Relaxed structures from a DFT study of these cases:
- the reaction Sn(PEt3)* + PEt3(g) → Sn(PEt3)2* at a top Sn atom (originally bonded to 6 F) on SnF4(001)
- the reaction Sn(PEt3)2* + 4 F* → Sn vacancy + SnF4(PEt3)2(g) at a top Sn atom (originally bonded to 6 F) on SnF4(001)
- the reaction Sn* + 4 F* → Sn vacancy + SnF4(g) at a top Sn atom (originally bonded to 6 F) on SnF4(001)
- the reaction Sn* + 4 F* + 2 PEt3(g) → Sn vacancy + SnF4(PEt3)2(g) at a top Sn atom (originally bonded to 6 F) on SnF4(001)
- the etch reaction SnF4(s) + 2 PEt3(g) → SnF4(PEt3)2(g) of bulk SnF4 (I4/mmm)
- a top Sn atom (originally bonded to 6 F) carrying 1 PEt3 on SnF4(001)
- a top Sn atom (originally bonded to 6 F) carrying 2 PEt3 on SnF4(001)

They can include metastable forms and reference structures, such as a clean host or a free molecule. Learned potentials proposed many of the starting structures, and made any amorphous part.

A slab (C12F120H30P2Sn30), relaxed in r2SCAN+rVV10 with the first 40 atoms held:
194
Lattice="12.8433 0 0 0.0001 12.8432 0 0 0 30" pbc="T T F"
F 6.421 -0.001 6
F 2.568 1.284 6
F 11.558 2.568 6
F 7.705 3.852 6
F 3.853 5.136 6
F 0 6.421 6
F 8.99 7.705 6
F 5.137 8.99 6
F 1.284 10.274 6
F 10.274 11.558 6
Sn 6.421 -0.001 7.871
F 4.495 0.642 7.851
F 10.916 0.641 7.852
Sn 2.568 1.284 7.872
F 0.641 1.926 7.852
F 7.064 1.926 7.851
Sn 11.558 2.568 7.872
F 3.21 3.21 7.852
F 9.632 3.211 7.852
Sn 7.705 3.852 7.872
F 5.779 4.495 7.852
F 12.201 4.494 7.852
Sn 3.852 5.137 7.872
F 1.926 5.779 7.852
F 8.348 5.779 7.852
Sn -0.001 6.421 7.871
F 4.495 7.063 7.851
F 10.916 7.063 7.852
Sn 8.99 7.705 7.872
F 0.642 8.347 7.852
F 7.063 8.348 7.852
Sn 5.137 8.989 7.872
F 3.21 9.632 7.852
F 9.633 9.632 7.852
Sn 1.284 10.274 7.872
F 5.779 10.916 7.852
F 12.201 10.916 7.852
Sn 10.274 11.558 7.872
F 1.927 12.2 7.852
F 8.348 12.2 7.852
F 2.573 1.279 9.762
F 5.154 2.576 9.83
F 11.551 2.564 9.762
F 7.708 3.844 9.762
F 1.282 3.867 9.789
F 3.852 5.133 9.76
F 10.265 5.127 9.842
F 6.428 6.403 9.834
F 12.84 6.425 9.761
F 2.562 7.705 9.823
F 8.993 7.715 9.761
F 5.136 8.993 9.763
F 11.564 9.002 9.817
F 1.281 10.277 9.76
F 7.706 10.289 9.801
F 3.862 11.548 9.778
F 10.268 11.564 9.761
F 6.428 12.84 9.76
F 12.817 12.836 9.781
F 8.982 1.283 9.86
F 0.629 1.934 11.639
Sn 12.842 0.005 11.67
F 4.552 0.624 11.685
F 10.905 0.613 11.735
Sn 5.132 2.574 11.721
F 3.213 3.231 11.682
F 9.629 3.213 11.748
Sn 1.279 3.855 11.679
F 5.809 4.481 11.742
F 12.2 4.498 11.71
Sn 10.272 5.143 11.733
F 1.905 5.779 11.713
F 8.353 5.79 11.735
Sn 6.419 6.42 11.726
F 4.482 7.025 11.683
F 10.918 7.068 11.693
Sn 2.571 7.702 11.714
F 7.074 8.341 11.681
F 0.648 8.373 11.721
Sn 11.561 8.991 11.706
F 3.175 9.64 11.709
F 9.649 9.683 11.702
Sn 7.704 10.264 11.689
F 5.786 10.942 11.718
F 12.205 10.924 11.728
Sn 3.848 11.554 11.666
F 1.911 12.177 11.653
Sn 8.988 1.289 11.75
F 7.048 1.896 11.773
F 8.324 12.203 11.773
F 2.623 1.273 13.495
F 3.825 11.604 13.543
F 0.062 0.086 13.555
F 8.962 1.255 13.635
F 5.111 2.519 13.611
F 1.273 3.799 13.567
F 10.314 5.154 13.62
F 6.437 6.441 13.609
F 2.538 7.682 13.596
F 5.059 8.873 13.604
F 11.536 8.98 13.592
F 7.69 10.257 13.572
F 11.549 2.546 13.688
F 3.885 5.116 13.672
F 12.813 6.475 13.716
F 9.062 7.796 13.678
F 7.75 3.897 13.785
F 1.073 10.348 13.918
F 10.486 11.548 13.884
H 8.104 11.448 15.308
Sn 2.645 1.259 15.376
F 3.159 3.226 15.525
F 1.884 5.647 15.543
F 7.055 8.37 15.547
Sn 5.094 9.072 15.502
F 5.558 10.918 15.455
H 7.05 12.797 15.521
F 0.717 1.871 15.55
Sn 11.591 2.554 15.574
F 12.228 4.484 15.595
Sn 3.861 5.171 15.563
F 8.433 5.875 15.561
Sn 0.02 6.454 15.604
F 4.41 7.111 15.592
Sn 8.999 7.821 15.567
F 3.128 9.601 15.644
F 2.342 12.157 15.642
F 10.785 0.695 15.675
Sn 7.723 3.943 15.686
F 5.821 4.728 15.66
F 10.948 7.157 15.671
F 9.53 9.794 15.686
Sn 10.865 11.418 15.727
F 9.711 3.287 15.758
F 1.003 8.201 15.786
Sn 1.239 10.311 15.802
F 4.565 0.872 15.876
F 7.119 2.144 15.966
F 12.026 9.787 16.012
F 12.783 12.013 15.958
C 7.872 12.263 15.99
H 8.688 0.14 16.057
H 6.603 11.068 17.281
F 2.633 1.389 17.353
F 3.69 5.245 17.448
F 5.197 8.944 17.403
C 7.489 11.699 17.352
F 11.762 2.509 17.463
F 5.058 2.969 17.545
F 12.826 6.304 17.486
F 8.98 7.832 17.456
F 7.86 4.256 17.563
F 10.443 11.629 17.564
H 8.572 1.803 17.742
F 1.393 10.369 17.68
H 8.296 11.112 17.801
Sn 4.785 1.096 17.976
F 4.113 12.116 18.129
P 7.101 0.134 18.554
C 8.492 1.286 18.698
H 9.378 0.649 18.798
H 2.732 3.887 18.884
H 1.557 2.596 18.992
H 5.613 4.153 19.483
H 6.633 10.088 19.513
H 2.183 12.296 19.454
C 2.273 3.174 19.576
H 7.501 2.936 19.693
C 8.368 2.291 19.836
H 9.245 2.939 19.834
H 5.139 10.967 19.761
H 0.946 0.546 20.088
P 3.596 2.035 20.081
C 6.149 10.831 20.146
C 6.936 12.141 20.172
H 0.818 4.546 20.339
H 4.362 4.998 20.367
C 1.793 12.759 20.361
C 5.195 4.305 20.479
H 7.969 11.969 20.496
C 1.583 3.88 20.741
H 8.306 1.803 20.811
H 6.504 0.012 20.88
H 1.422 11.962 21.006
C 2.873 0.71 21.099
C 4.746 2.992 21.127
H 5.951 4.783 21.102
H 6.093 10.425 21.157
H 5.603 2.347 21.343
H 2.274 4.489 21.325
H 3.698 0.055 21.397
H 1.092 3.174 21.413
H 2.484 1.171 22.013
H 4.241 3.173 22.081

A slab (C12F120H30P2Sn30), relaxed in r2SCAN+rVV10 with the first 40 atoms held:
194
Lattice="12.8433 0 0 0.0001 12.8432 0 0 0 30" pbc="T T F"
F 6.421 -0.001 6
F 2.568 1.284 6
F 11.558 2.568 6
F 7.705 3.852 6
F 3.853 5.136 6
F 0 6.421 6
F 8.99 7.705 6
F 5.137 8.99 6
F 1.284 10.274 6
F 10.274 11.558 6
Sn 6.421 -0.001 7.871
F 4.495 0.642 7.851
F 10.916 0.641 7.852
Sn 2.568 1.284 7.872
F 0.641 1.926 7.852
F 7.064 1.926 7.851
Sn 11.558 2.568 7.872
F 3.21 3.21 7.852
F 9.632 3.211 7.852
Sn 7.705 3.852 7.872
F 5.779 4.495 7.852
F 12.201 4.494 7.852
Sn 3.852 5.137 7.872
F 1.926 5.779 7.852
F 8.348 5.779 7.852
Sn -0.001 6.421 7.871
F 4.495 7.063 7.851
F 10.916 7.063 7.852
Sn 8.99 7.705 7.872
F 0.642 8.347 7.852
F 7.063 8.348 7.852
Sn 5.137 8.989 7.872
F 3.21 9.632 7.852
F 9.633 9.632 7.852
Sn 1.284 10.274 7.872
F 5.779 10.916 7.852
F 12.201 10.916 7.852
Sn 10.274 11.558 7.872
F 1.927 12.2 7.852
F 8.348 12.2 7.852
F 2.57 1.274 9.762
F 8.981 1.299 9.827
F 11.559 2.561 9.763
F 1.289 3.848 9.806
F 7.697 3.852 9.761
F 3.85 5.137 9.761
F 10.259 5.127 9.827
F 0.004 6.421 9.761
F 6.426 6.417 9.833
F 2.564 7.708 9.814
F 8.99 7.713 9.762
F 5.133 8.997 9.762
F 11.568 8.988 9.791
F 1.286 10.276 9.761
F 7.711 10.27 9.773
F 3.844 11.561 9.795
F 10.277 11.558 9.761
F 0.007 12.837 9.778
F 6.421 12.84 9.759
F 5.134 2.576 9.867
F 4.537 0.624 11.733
F 10.904 0.608 11.684
Sn 8.989 1.294 11.718
F 0.653 1.913 11.694
F 3.198 3.19 11.729
F 9.593 3.226 11.719
Sn 1.277 3.849 11.695
F 5.776 4.502 11.748
F 12.195 4.492 11.691
Sn 10.269 5.138 11.718
F 1.93 5.773 11.708
F 8.347 5.795 11.727
Sn 6.424 6.423 11.724
F 4.496 7.063 11.698
F 10.922 7.061 11.669
Sn 2.569 7.699 11.704
F 0.65 8.361 11.721
F 7.054 8.363 11.699
Sn 11.561 8.981 11.68
F 3.186 9.638 11.715
F 9.644 9.664 11.682
Sn 7.715 10.274 11.661
F 5.795 10.945 11.68
F 12.225 10.901 11.687
Sn 3.851 11.557 11.684
F 1.924 12.184 11.721
F 8.333 12.206 11.699
Sn 12.839 12.838 11.665
F 7.043 1.89 11.751
Sn 5.131 2.577 11.759
F -0.001 12.838 13.549
F 8.931 1.22 13.597
F 5.142 2.53 13.645
F 11.436 2.533 13.589
F 1.257 3.842 13.578
F 10.306 5.178 13.602
F 6.378 6.496 13.609
F 2.619 7.695 13.59
F 8.993 7.765 13.621
F 11.519 8.958 13.564
F 7.685 10.355 13.551
F 3.939 11.529 13.567
F 2.695 1.188 13.748
F 7.698 3.932 13.747
F 3.853 5.039 13.737
F 0.011 6.458 13.688
F 5.13 9.054 13.683
F 10.459 11.498 13.776
F 1.107 10.261 13.916
H 6.2 10.799 15.029
H 5.529 12.363 15.212
F 0.573 1.862 15.289
Sn 11.509 2.491 15.482
F 12.198 4.435 15.541
F 8.343 5.854 15.534
Sn 9.008 7.754 15.513
F 7.043 8.384 15.544
F 9.474 9.752 15.527
F 10.687 0.614 15.577
Sn 2.472 1.164 15.629
F 9.68 3.287 15.632
Sn 3.821 5.014 15.628
F 1.894 5.646 15.587
Sn 0.009 6.384 15.578
F 4.444 7.007 15.615
F 10.943 7.108 15.589
Sn 5.081 8.888 15.56
Sn 10.851 11.356 15.618
F 2.367 11.984 15.649
F 2.975 3.188 15.745
Sn 7.685 3.836 15.653
F 5.773 4.588 15.677
F 3.209 9.563 15.676
F 7.151 2.001 15.773
F 1.009 8.145 15.75
Sn 1.219 10.242 15.806
C 5.914 11.538 15.805
F 12.757 11.953 15.947
F 11.996 9.727 15.961
H 7.775 12.596 15.958
F 4.295 1.024 16.337
H 5.092 11.247 16.471
C 7.179 11.917 16.573
H 7.783 11.037 16.806
F 1.832 1.157 17.417
F 11.677 2.428 17.366
F 8.996 7.83 17.394
F 5.272 9.051 17.426
F 10.211 11.522 17.384
F 7.917 4.155 17.503
F 3.748 5.249 17.496
F 12.773 6.272 17.458
H 8.57 1.477 17.602
F 1.37 10.206 17.675
F 5.323 2.924 17.931
P 6.906 12.752 18.182
H 0.945 2.856 18.437
C 8.393 0.904 18.513
H 2.091 4.188 18.498
F 3.813 12.297 18.5
H 9.225 0.206 18.62
Sn 4.71 1.197 18.631
H 8.066 9.853 18.568
C 1.536 3.474 19.109
H 5.857 10.897 19.215
H 1.486 12.463 19.336
C 6.796 11.418 19.424
H 0.189 0.799 19.541
H 12.744 4.784 19.545
C 7.972 10.449 19.475
H 7.503 2.583 19.562
H 8.922 10.958 19.642
C 8.279 1.834 19.717
H 9.226 2.359 19.844
P 2.772 2.391 19.898
H 5.072 4.353 19.853
C 0.946 0.217 20.068
C 0.63 4.197 20.104
H 3.632 5.323 20.113
H 7.82 9.747 20.297
H 6.652 11.933 20.376
F 5.38 1.074 20.496
H 8.055 1.289 20.634
C 4.325 4.634 20.595
H 0.081 3.497 20.736
H 1.184 4.883 20.746
H 0.435 12.383 20.753
C 1.897 1.111 20.859
C 3.607 3.411 21.159
H 2.684 0.522 21.339
H 4.825 5.17 21.402
H 1.367 1.645 21.656
H 4.304 2.744 21.668
H 2.836 3.702 21.88

A slab (C12F120H30P2Sn30), relaxed in r2SCAN+rVV10 with the first 40 atoms held:
194
Lattice="12.8433 0 0 0.0001 12.8432 0 0 0 30" pbc="T T F"
F 6.421 -0.001 6
F 2.568 1.284 6
F 11.558 2.568 6
F 7.705 3.852 6
F 3.853 5.136 6
F 0 6.421 6
F 8.99 7.705 6
F 5.137 8.99 6
F 1.284 10.274 6
F 10.274 11.558 6
Sn 6.421 -0.001 7.871
F 4.495 0.642 7.851
F 10.916 0.641 7.852
Sn 2.568 1.284 7.872
F 0.641 1.926 7.852
F 7.064 1.926 7.851
Sn 11.558 2.568 7.872
F 3.21 3.21 7.852
F 9.632 3.211 7.852
Sn 7.705 3.852 7.872
F 5.779 4.495 7.852
F 12.201 4.494 7.852
Sn 3.852 5.137 7.872
F 1.926 5.779 7.852
F 8.348 5.779 7.852
Sn -0.001 6.421 7.871
F 4.495 7.063 7.851
F 10.916 7.063 7.852
Sn 8.99 7.705 7.872
F 0.642 8.347 7.852
F 7.063 8.348 7.852
Sn 5.137 8.989 7.872
F 3.21 9.632 7.852
F 9.633 9.632 7.852
Sn 1.284 10.274 7.872
F 5.779 10.916 7.852
F 12.201 10.916 7.852
Sn 10.274 11.558 7.872
F 1.927 12.2 7.852
F 8.348 12.2 7.852
F 6.421 0.001 9.759
F 12.835 -0.001 9.769
F 2.563 1.277 9.762
F 9.012 1.295 9.821
F 11.562 2.568 9.763
F 1.311 3.852 9.84
F 7.695 3.857 9.761
F 3.848 5.143 9.761
F 10.252 5.131 9.836
F 0.007 6.417 9.762
F 2.557 7.69 9.813
F 8.989 7.711 9.762
F 5.134 8.987 9.762
F 11.571 8.981 9.791
F 1.285 10.273 9.761
F 7.708 10.272 9.771
F 3.847 11.541 9.768
F 10.279 11.558 9.761
F 5.111 2.614 9.886
F 6.422 6.392 9.856
F 4.499 0.623 11.674
F 10.906 0.618 11.707
Sn 8.989 1.293 11.713
F 0.646 1.911 11.696
F 7.061 1.915 11.684
F 9.569 3.235 11.729
Sn 1.278 3.844 11.729
F 12.196 4.498 11.692
Sn 10.271 5.138 11.727
Sn 6.422 6.418 11.746
F 4.488 7.044 11.718
F 10.924 7.061 11.682
Sn 2.565 7.697 11.703
F 0.647 8.352 11.722
F 7.062 8.358 11.691
Sn 11.56 8.982 11.681
F 3.194 9.63 11.694
F 9.648 9.668 11.671
Sn 7.714 10.272 11.66
F 12.227 10.901 11.679
F 5.799 10.951 11.681
Sn 3.849 11.551 11.656
F 1.921 12.187 11.692
F 8.337 12.206 11.692
Sn 12.839 12.835 11.656
Sn 5.134 2.563 11.778
F 3.209 3.21 11.807
F 5.739 4.506 11.824
F 1.964 5.759 11.763
F 8.346 5.801 11.753
F 7.717 10.351 13.546
F 3.902 11.544 13.537
F 0.026 12.839 13.54
F 8.874 1.232 13.594
F 5.246 2.321 13.639
F 11.358 2.567 13.603
F 1.202 3.823 13.608
F 10.305 5.18 13.61
F 6.364 6.557 13.628
F 2.634 7.72 13.585
F 11.527 8.978 13.565
F 0.045 6.461 13.718
F 9.04 7.811 13.651
F 5.179 9.089 13.682
F 2.65 1.263 13.815
F 7.613 4.06 13.819
F 10.504 11.533 13.782
F 1.124 10.265 13.906
F 4.013 4.621 14.183
H 6.24 10.927 15.044
H 5.441 12.467 15.126
F 0.422 1.823 15.322
Sn 11.403 2.554 15.497
Sn 9.103 7.851 15.541
Sn 5.074 8.729 15.527
F 9.486 9.855 15.547
F 10.651 0.646 15.587
F 9.549 3.272 15.641
F 12.145 4.463 15.567
F 1.954 5.606 15.613
F 8.531 5.924 15.6
Sn 0.102 6.37 15.608
F 4.279 6.962 15.609
F 11.034 7.175 15.623
F 7.074 8.34 15.557
F 3.264 9.591 15.643
Sn 10.905 11.409 15.625
F 2.399 11.994 15.641
Sn 2.312 1.174 15.673
Sn 7.637 4.057 15.727
C 5.924 11.715 15.743
H 7.681 0.138 15.775
F 1.059 8.155 15.784
Sn 1.271 10.239 15.792
F 6.874 2.305 15.918
F 5.926 5.126 15.935
F 12.809 11.989 15.939
F 2.604 3.184 16.011
F 12.036 9.764 15.954
Sn 3.876 4.828 16.061
F 4.162 1.077 16.395
C 7.169 12.272 16.429
H 5.179 11.361 16.461
H 7.869 11.471 16.687
F 4.768 3.409 17.328
F 11.553 2.497 17.386
F 9.071 7.954 17.421
F 5.304 9.101 17.361
F 10.301 11.581 17.408
F 1.703 1.037 17.471
F 12.826 6.25 17.488
F 7.936 4.254 17.599
F 3.517 5.646 17.731
F 1.429 10.246 17.663
H 9.218 0.582 17.932
H 8.36 2.122 17.916
P 6.89 0.257 18.031
H 0.934 2.975 18.251
C 8.425 1.158 18.418
H 7.855 10.124 18.383
Sn 4.699 1.57 18.474
H 1.866 4.448 18.532
F 3.906 12.677 18.926
C 1.387 3.598 19.02
H 5.737 11.273 19.029
C 6.691 11.755 19.249
C 7.831 10.74 19.282
H 8.81 11.204 19.394
H 1.45 12.545 19.39
H 12.413 4.633 19.452
H 0.169 0.899 19.589
P 2.707 2.618 19.801
C 8.737 1.361 19.896
H 4.991 4.659 19.905
H 9.676 1.91 19.971
C 0.326 4.08 20.009
C 0.955 0.348 20.109
F 5.72 2.075 20.093
H 3.515 5.599 20.11
H 7.677 10.062 20.123
H 6.563 12.256 20.213
H 8.861 0.414 20.422
H 7.958 1.937 20.391
H 12.673 3.249 20.513
C 4.193 4.906 20.604
C 1.951 1.279 20.789
H 0.739 4.752 20.762
H 0.483 12.566 20.869
C 3.472 3.656 21.093
H 2.789 0.714 21.205
H 4.643 5.418 21.455
H 1.479 1.81 21.624
H 4.159 2.996 21.625
H 2.659 3.914 21.779

A slab (C12F120H30P2Sn30), relaxed in r2SCAN+rVV10 with the first 40 atoms held:
194
Lattice="12.8433 0 0 0.0001 12.8432 0 0 0 30" pbc="T T F"
F 6.421 -0.001 6
F 2.568 1.284 6
F 11.558 2.568 6
F 7.705 3.852 6
F 3.853 5.136 6
F 0 6.421 6
F 8.99 7.705 6
F 5.137 8.99 6
F 1.284 10.274 6
F 10.274 11.558 6
Sn 6.421 -0.001 7.871
F 4.495 0.642 7.851
F 10.916 0.641 7.852
Sn 2.568 1.284 7.872
F 0.641 1.926 7.852
F 7.064 1.926 7.851
Sn 11.558 2.568 7.872
F 3.21 3.21 7.852
F 9.632 3.211 7.852
Sn 7.705 3.852 7.872
F 5.779 4.495 7.852
F 12.201 4.494 7.852
Sn 3.852 5.137 7.872
F 1.926 5.779 7.852
F 8.348 5.779 7.852
Sn -0.001 6.421 7.871
F 4.495 7.063 7.851
F 10.916 7.063 7.852
Sn 8.99 7.705 7.872
F 0.642 8.347 7.852
F 7.063 8.348 7.852
Sn 5.137 8.989 7.872
F 3.21 9.632 7.852
F 9.633 9.632 7.852
Sn 1.284 10.274 7.872
F 5.779 10.916 7.852
F 12.201 10.916 7.852
Sn 10.274 11.558 7.872
F 1.927 12.2 7.852
F 8.348 12.2 7.852
F 8.995 1.256 9.73
F 10.31 5.16 9.73
F 2.566 1.277 9.762
F 11.58 2.566 9.761
F 7.675 3.86 9.762
F 3.848 5.132 9.761
F 0.024 6.429 9.761
F 6.358 6.445 9.805
F 8.977 7.726 9.76
F 5.135 8.991 9.764
F 11.561 9.002 9.799
F 7.684 10.244 9.839
F 1.296 10.271 9.761
F 10.27 11.554 9.761
F 0.025 12.832 9.788
F 6.413 12.825 9.758
F 5.073 2.568 9.886
F 1.33 3.856 9.866
F 2.636 7.677 9.883
F 3.846 11.573 9.902
F 9.638 3.23 11.532
F 8.363 5.837 11.541
F 10.904 0.618 11.645
Sn 8.998 1.297 11.619
F 7.044 1.841 11.591
Sn 10.285 5.145 11.621
Sn 12.841 0 11.676
F 0.662 1.921 11.706
F 5.672 4.531 11.724
F 12.208 4.546 11.687
Sn 6.436 6.404 11.693
F 10.904 7.075 11.655
F 0.653 8.367 11.693
Sn 11.567 8.991 11.689
F 9.637 9.653 11.703
Sn 7.707 10.264 11.727
F 12.223 10.914 11.7
F 8.342 12.206 11.732
Sn 5.146 2.558 11.776
Sn 1.289 3.848 11.755
F 1.996 5.748 11.779
Sn 2.578 7.696 11.769
F 7.024 8.322 11.783
F 3.205 9.621 11.769
F 5.792 10.944 11.755
Sn 3.849 11.546 11.793
F 1.929 12.221 11.79
F 4.497 0.64 11.851
F 3.206 3.138 11.869
F 4.519 6.989 11.876
F 7.719 3.827 13.249
F 8.941 1.372 13.495
F 11.331 2.691 13.514
F 10.099 5.238 13.502
F 12.802 0.085 13.552
F 5.433 2.52 13.646
F 1.177 3.85 13.628
F 6.718 6.165 13.604
F 2.469 7.71 13.639
F 11.519 9.002 13.569
F 7.664 10.3 13.603
F 12.764 6.514 13.688
F 3.891 11.526 13.668
F 8.956 7.84 13.757
F 5.063 8.753 13.822
F 10.419 11.6 13.815
F 1.076 10.44 14.003
F 3.855 4.61 14.123
F 2.877 1.406 14.49
H 7.113 12.589 14.49
Sn 7.555 4.441 15.026
F 0.28 1.939 15.329
Sn 11.267 2.708 15.412
F 9.442 3.575 15.36
F 10.546 0.803 15.547
F 12.039 4.596 15.482
C 7.358 12.793 15.532
H 8.143 0.702 15.554
F 1.811 5.737 15.636
Sn 12.795 6.501 15.584
F 4.113 6.934 15.557
F 10.898 7.291 15.611
Sn 8.981 8.025 15.643
F 9.336 10.003 15.623
F 6.973 8.135 15.695
Sn 4.951 8.792 15.735
Sn 10.771 11.565 15.674
H 5.753 1.372 15.791
F 5.925 5.258 15.776
F 8.545 5.964 15.783
F 0.865 8.274 15.775
F 3.062 9.599 15.801
Sn 1.154 10.359 15.894
F 5.671 10.547 15.929
Sn 3.705 4.948 15.982
F 11.882 9.907 15.968
H 7.711 11.856 15.963
F 2.265 12.124 15.998
F 12.676 12.123 15.968
C 6.109 0.45 16.242
Sn 2.039 1.318 16.19
F 7.189 3.023 16.223
H 5.308 12.557 16.184
F 2.271 3.359 16.322
F 4.67 3.34 16.747
F 11.218 2.768 17.304
F 10.144 11.776 17.442
F 3.527 1.126 17.491
F 12.66 6.346 17.465
F 9.08 8.044 17.521
F 4.945 8.427 17.599
F 0.919 1.175 17.727
H 8.337 2.063 17.83
F 3.557 5.487 17.795
F 1.15 10.281 17.774
H 7.112 10.697 17.813
P 6.352 0.764 18.011
H 8.683 0.361 18.109
C 8.061 1.199 18.434
H 0.774 3.347 18.355
H 1.55 4.92 18.541
H 4.942 11.788 18.56
Sn 4.815 2.6 18.804
C 6.948 10.994 18.847
C 5.91 12.113 18.953
C 1.176 4.053 19.081
F 5.972 4.116 19.102
H 7.904 11.283 19.282
H 6.581 10.114 19.377
H 12.082 4.831 19.514
H 2.344 0.846 19.913
C 8.258 1.486 19.921
P 2.577 3.228 19.895
H 5.755 12.425 19.988
H 9.315 1.688 20.101
C 0.092 4.459 20.08
H 7.685 2.356 20.242
H 4.408 5.65 20.193
H 0.867 1.649 20.349
H 2.746 6.216 20.322
H 7.965 0.64 20.544
C 1.941 1.634 20.55
F 5.005 1.825 20.639
H 12.593 3.62 20.689
H 0.427 5.257 20.742
C 3.539 5.686 20.849
C 3.105 4.286 21.279
H 3.803 6.265 21.734
H 3.913 3.751 21.783
C 2.235 1.351 22.019
H 2.258 4.328 21.971
H 3.307 1.329 22.206
H 1.822 0.376 22.28
H 1.777 2.09 22.676

A slab (C12F120H30P2Sn30), relaxed in r2SCAN+rVV10 with the first 40 atoms held:
194
Lattice="12.8433 0 0 0.0001 12.8432 0 0 0 30" pbc="T T F"
F 6.421 -0.001 6
F 2.568 1.284 6
F 11.558 2.568 6
F 7.705 3.852 6
F 3.853 5.136 6
F 0 6.421 6
F 8.99 7.705 6
F 5.137 8.99 6
F 1.284 10.274 6
F 10.274 11.558 6
Sn 6.421 -0.001 7.871
F 4.495 0.642 7.851
F 10.916 0.641 7.852
Sn 2.568 1.284 7.872
F 0.641 1.926 7.852
F 7.064 1.926 7.851
Sn 11.558 2.568 7.872
F 3.21 3.21 7.852
F 9.632 3.211 7.852
Sn 7.705 3.852 7.872
F 5.779 4.495 7.852
F 12.201 4.494 7.852
Sn 3.852 5.137 7.872
F 1.926 5.779 7.852
F 8.348 5.779 7.852
Sn -0.001 6.421 7.871
F 4.495 7.063 7.851
F 10.916 7.063 7.852
Sn 8.99 7.705 7.872
F 0.642 8.347 7.852
F 7.063 8.348 7.852
Sn 5.137 8.989 7.872
F 3.21 9.632 7.852
F 9.633 9.632 7.852
Sn 1.284 10.274 7.872
F 5.779 10.916 7.852
F 12.201 10.916 7.852
Sn 10.274 11.558 7.872
F 1.927 12.2 7.852
F 8.348 12.2 7.852
F 2.544 7.7 9.737
F 6.425 0.004 9.759
F 2.57 1.292 9.763
F 11.553 2.559 9.761
F 1.28 3.849 9.82
F 7.7 3.835 9.761
F 3.85 5.112 9.758
F 10.269 5.127 9.826
F 6.438 6.395 9.753
F 12.836 6.427 9.761
F 9.003 7.708 9.759
F 5.14 9 9.763
F 11.533 9.015 9.825
F 1.274 10.282 9.76
F 7.76 10.307 9.808
F 3.836 11.628 9.824
F 10.281 11.566 9.763
F 8.96 1.255 9.904
F 5.139 2.513 9.903
F 0.036 12.835 9.859
Sn 6.42 6.414 11.643
F 4.47 6.99 11.557
Sn 2.568 7.705 11.626
F 7.129 8.323 11.584
F 3.154 9.653 11.582
F 5.808 10.989 11.608
Sn 0.008 0.003 11.748
F 10.922 0.635 11.726
F 0.632 1.936 11.731
F 3.212 3.228 11.726
F 9.609 3.218 11.733
Sn 1.281 3.855 11.71
F 5.811 4.488 11.702
F 12.194 4.493 11.704
Sn 10.269 5.137 11.717
F 1.915 5.793 11.685
F 8.336 5.763 11.696
F 10.893 7.076 11.685
F 0.645 8.346 11.681
Sn 11.559 8.993 11.713
Sn 7.702 10.265 11.697
F 12.226 10.911 11.729
Sn 3.859 11.55 11.713
Sn 8.997 1.28 11.793
F 7.043 1.867 11.831
Sn 5.133 2.569 11.791
F 9.626 9.663 11.782
F 1.968 12.237 11.795
F 8.302 12.192 11.841
F 4.537 0.61 11.875
F 5.113 8.897 13.135
F 6.383 6.526 13.532
F 2.652 7.758 13.517
F 0.005 0.01 13.63
F 1.285 3.929 13.594
F 3.926 5.24 13.63
F 10.282 5.181 13.604
F 12.808 6.478 13.605
F 8.941 7.683 13.612
F 11.573 8.963 13.598
F 7.438 10.186 13.589
F 1.385 10.293 13.615
F 4.054 11.311 13.603
F 9.005 1.3 13.675
F 2.57 1.369 13.701
F 11.5 2.589 13.672
F 5.135 2.667 13.672
F 7.71 3.929 13.746
F 10.299 11.578 13.687
Sn 5.161 9.125 14.993
F 1.95 5.902 15.433
F 0.677 1.987 15.493
F 12.231 4.541 15.54
Sn 3.879 5.244 15.515
Sn 12.84 6.47 15.493
F 4.554 7.293 15.524
Sn 8.955 7.708 15.5
F 6.958 8.295 15.504
F 0.648 8.397 15.515
F 3.258 9.558 15.515
F 9.633 9.591 15.478
Sn 1.305 10.334 15.506
F 12.234 10.922 15.477
Sn 2.678 1.35 15.61
Sn 11.602 2.588 15.561
F 3.178 3.381 15.644
Sn 7.683 3.816 15.646
F 5.837 4.774 15.639
F 8.358 5.782 15.638
F 10.888 7.071 15.61
Sn 10.241 11.576 15.593
F 1.944 12.233 15.573
F 4.454 0.683 15.683
F 10.986 0.659 15.702
F 9.68 3.31 15.711
F 8.438 12.131 15.828
F 7.152 2.022 15.905
F 5.674 10.54 16.105
H 6.247 0.282 17.071
F 11.662 2.675 17.44
F 3.734 5.609 17.358
F 0.068 6.47 17.372
F 8.883 7.817 17.385
F 1.413 10.233 17.382
F 10.591 11.297 17.443
F 2.324 1.431 17.466
H 9.055 1.37 17.644
F 7.741 4.115 17.589
H 5.878 6.43 17.617
F 5.151 3.235 17.788
H 4.275 11.882 17.891
H 6.185 8.967 18.038
H 6.804 11.743 17.99
C 6.257 12.687 18.07
H 9.159 12.624 18.366
H 4.584 8.346 18.488
C 8.985 0.835 18.594
C 6.189 6.873 18.56
H 7.28 6.865 18.558
C 4.84 12.491 18.598
H 4.312 0.597 18.702
C 5.651 8.293 18.712
P 7.253 0.928 19.119
H 11.004 1.181 19.215
Sn 6.347 3.29 19.358
H 3.42 5.24 19.508
C 10.003 1.341 19.611
H 4.827 11.984 19.566
H 5.797 8.683 19.722
H 9.876 2.403 19.815
P 5.716 5.724 19.885
H 3.633 6.877 20.103
C 3.934 5.837 20.261
H 7.02 11.004 20.323
F 7.963 3.625 20.459
H 8.147 7.567 20.507
H 9.925 0.8 20.554
H 8.677 11.549 20.579
H 8.607 5.864 20.687
C 7.175 0.274 20.817
F 5.105 2.701 20.758
C 7.647 11.668 20.92
C 8.056 6.685 21.143
H 6.142 0.393 21.151
H 7.777 0.944 21.436
C 6.598 6.302 21.377
C 3.569 5.363 21.667
H 3.899 4.337 21.831
H 2.485 5.393 21.779
H 6.026 7.147 21.776
H 7.598 11.332 21.957
H 6.522 5.492 22.107
H 8.528 6.918 22.098
H 4 6.001 22.439
